First-principles data

* Ba$_{2}$Al$_{4}$Si$_{3}$Sn (P-4m2): HISS+SOC near-Fermi-level density of states (DOS, window half-width ≈ 0.2 eV) 0.299 states/eV per atom
* ScZrRuCo intermetallic (P4mm): DFT (PBEsol) stiffness matrix element C13 89.55 GPa, stiffness matrix element C33 277.9 GPa, stiffness matrix element C44 54.22 GPa, polycrystalline Poisson's ratio ν (Hill average) 0.306, longitudinal wave velocity of the polycrystalline aggregate 5.702 km/s, polycrystalline shear wave velocity 3.015 km/s
* monoclinic RbK3Zn2Se4 (Cm, monoclinic): MACE-MPA-0+D3(BJ) (machine-learned potential) V/N 29.3 Å³ per atom
* Co$_{2}$AuCu intermetallic (P4/mmm): HSE06 hybrid DFT lowest zone-center optical phonon frequency (negative if imaginary) 109.6 1/cm
* NaNCO (R3m), under 5 GPa: GW (G0W0 from PBE) computed minimum direct energy gap 8.039 eV
* barium rhodium boride BaRh$_{3}$B$_{2}$ (P6/mmm), (0001) biaxial strain, ε = +1%: HSE06 hybrid DFT lowest zone-center optical phonon frequency (negative if imaginary) 83.31 1/cm
* rhombohedral Na3MnH6 (R-3, No. 148), -2.4% biaxial strain in the (11-20) plane: CHGNet 0.3.0 (machine-learned potential) strain energy 0.866 meV atom⁻¹, avg. in-plane stress (+ = tension) -1.175 GPa
* La2CuNiSb2 (P-6m2): DFT-LDA (remark: doubtful: it includes the strain energy of another functional's geometry) heat of formation -0.82 eV atom⁻¹
* rhombohedral lanthanum aluminate: HSE06 hybrid DFT heat of formation -3.44 eV atom⁻¹; vs observed: formation enthalpy -1801.6 kJ/mol (perovskite, 298 K)
* Pt$_{8}$NiAu intermetallic (P4/m): DFT-LDA (remark: doubtful: it includes the strain energy of another functional's geometry) heat of formation 0.05 eV atom⁻¹
* RhPd intermetallic (R-3m): rSCAN basal-plane resistivity scaling figure of merit (ρ$_{0λ}$) 4.218 10⁻¹⁶ Ω m², ρ × λ parallel to the c axis 4.197 10⁻¹⁶ Ω m²
* Ga4PAsSb2 (Pmm2), +1.5% uniaxial strain along [010], other dimensions held: HSE06 hybrid DFT (remark: without LO-TO splitting) highest-frequency Γ mode without LO–TO splitting 326 1/cm